InGaZnO4 quenched into the amorphous state at 3 K ps⁻¹, O atom (bonded to 1 In, 1 Ga and 2 Zn; to 1 Ga and 2 Zn without the defect; 3.94 Å from the defect) at an O vacancy (charge 0; the missing O was bonded to 3 Ga; nearest metals Ga at 1.7 Å, Ga at 1.9 Å, Ga at 2.4 Å, Ga at 2.8 Å and Zn at 3.3 Å)
functional: r2SCAN
remark: not checked against measurements; a learned potential made the glass; with the core hole its sign may differ
initial-state ΔBE(O 1s) vs. the O mean in the defect-free film: -0.41 eV
change in the atom's initial-state O 1s binding energy on introducing the defect: -0.14 eV